DFT results

TiSn₃Ge₄O₁₂ in P1̄, no. 2; r2SCAN; net spin moment 0.00 Bohr magnetons per atom
Li₂Cr₂O₇ in P3̄, no. 147; r²SCAN+rVV10; net spin moment 0.00 Bohr magnetons per atom
Na₃BN₂ in P2₁/c, no. 14; DD-RSH-CAM; theoretical electronic band gap 4.40 eV
AgAu2TaTe4 in P-42c, (100) surface; r²SCAN+rVV10 (remark: may be polar); surface energy σ 0.50 J/m^2
Sc₁₂AlSe₁₆ in P2/m, no. 10; r2SCAN; volume 22.2 A^3/atom
IrB(112̄0) slab in P6̄m2, no. 187; r2SCAN; surface energy σ 2.28 J/m^2
L12 HfPt3 in Pm-3m, (111) surface; r2SCAN; work function 5.16 eV
NaCa₃Mn₄HSi₈O₂₃ in P1, no. 1; r²SCAN+U; mass per unit volume 3.44 g/cc
MgWN₂ in R3̄m, no. 166; r²SCAN+rVV10; mass per unit volume 10.02 g/cc; cohesive energy 5.78 eV atom⁻¹; total DOS at the Fermi energy 0.305 per eV per atom
In₂(CN₂)₃ in R3̄c, no. 167, silver at an interstitial site (Agᵢ); r2SCAN (remark: may include the filling of a band); single-atom silver binding energy in the host -2.08 eV
Mn₂GaB₂ in Cmmm, no. 65; r2SCAN; maximum local magnetic moment 2.84 μB; μ_0M 0.00 T; absolute value of the spin polarization at E_F 0.00 %; ferromagnetic stabilization energy relative to the lowest competing magnetic order -122 meV per magnetic atom
CaAu5 in P6/mmm; r2SCAN; modulus of rigidity 30 GPa; Young's modulus 83 GPa
W2Pt2C in R-3m; r2SCAN; net spin moment 0.00 Bohr magnetons per atom
H₈Si₁₂C₄O₂₃F₂ in P1, no. 1; HSE06; theoretical minimum direct band gap 6.10 eV
Zr₂IrAl₃(0001) slab in R3̄m, no. 166; r2SCAN; surface energy σ 2.09 J/m^2
ordered Hg₁₇.₅Cd₀.₅O₁₉ in P1, no. 1; HSE06; theoretical band gap with SOC 2.50 eV; energy above the convex hull of competing phases 34 meV per atom